YHfNi$_{2}$Al$_{4}$ (space group Amm2, No. 38), neutral Al-on-Ni antisite (next to 6 Al and 3 Hf), 32-atom supercell, referenced to the pure elements | PBEsol | ΔE$_{f}$: 1.8 eV
KInTe$_{2}$ (space group I4/mcm, No. 140), neutral K vacancy, 32-atom supercell, referenced to the pure elements | PBEsol+D3(BJ) (remark: doubtful: it includes the strain energy of another functional's geometry) | ΔE$_{f}$: 3.4 eV
CdHgSSe (space group P3m1, No. 156), neutral Hg vacancy (next to 3 S and 1 Se), 36-atom supercell, referenced to the pure elements | PBEsol | ΔE$_{f}$: 2.3 eV
La$_{2}$Ni$_{4}$InGa$_{3}$ (space group P$\bar{4}$m2, No. 115), neutral Ga-on-La antisite, 30-atom supercell, referenced to the pure elements | PBEsol | ΔE$_{f}$: 2.9 eV
Mg3Pb5S7Se (space group Cm), neutral S vacancy (site 4 of 7), 48-atom cell, from the pure elements | PET-OMAD-S (machine-learned potential) | ΔE$_{f}$: 3.1 eV
NaAu$_{3}$HfTe$_{4}$ (space group P$\bar{4}$3m, No. 215), neutral Hf-on-Na antisite, 36-atom supercell, referenced to the pure elements | SevenNet-0 (machine-learned potential) | ΔE$_{f}$: 1.7 eV
In3Ga2P5 (space group C2), neutral In vacancy (site 2 of 2), 30-atom cell, from the pure elements | r2SCAN | ΔE$_{f}$: 4.7 eV
Mg$_{2}$CdZn$_{2}$O$_{5}$ (space group C2, No. 5), neutral O vacancy (next to 2 Mg and 2 Zn), 30-atom supercell, referenced to the pure elements | MACE-MPA-0+D3(BJ) (machine-learned potential) | ΔE$_{f}$: 5.4 eV
Nb$_{4}$Ru$_{5}$Zn (space group P4/mmm, No. 123), neutral Nb vacancy (14-fold site), 40-atom supercell, referenced to the pure elements | MACE-MPA-0 (machine-learned potential) | ΔE$_{f}$: 2.7 eV
Ru$_{2}$NiCu (space group P4/mmm, No. 123), neutral Cu-on-Ru antisite, 36-atom supercell, referenced to the pure elements | PBEsol | ΔE$_{f}$: -0.5 eV
Ba$_{2}$InGa$_{7}$ (space group P$\bar{4}$m2, No. 115), neutral Ga vacancy (site 4 of 5), 30-atom supercell, referenced to the pure elements | WC (remark: doubtful: it includes the strain energy of another functional's geometry) | ΔE$_{f}$: 1.4 eV
Ba$_{3}$Sc$_{2}$NbO$_{9}$ (space group P$\bar{3}$m1, No. 164), neutral Sc vacancy, 30-atom supercell, referenced to the pure elements | r2SCAN | ΔE$_{f}$: 15.6 eV
CsVSe$_{3}$ (space group C222$_{1}$, No. 20), neutral vanadium self-interstitial, 40-atom supercell, referenced to the pure elements | r2SCAN | ΔE$_{f}$: -1.5 eV
La$_{2}$RhAu$_{3}$Zn$_{4}$ (space group P$\bar{4}$m2, No. 115), neutral La-on-Au antisite (4-fold site), 30-atom supercell, referenced to the pure elements | PBEsol | ΔE$_{f}$: 1.2 eV
Zr$_{2}$Ir$_{3}$PtSi$_{4}$ (space group P$\bar{4}$m2, No. 115), neutral Ir-on-Zr antisite, 40-atom supercell, referenced to the pure elements | PBEsol | ΔE$_{f}$: 3.9 eV
CsAuCdSe2 (space group C2/m), neutral Se vacancy, 30-atom cell, from the pure elements | PBEsol | ΔE$_{f}$: 1.6 eV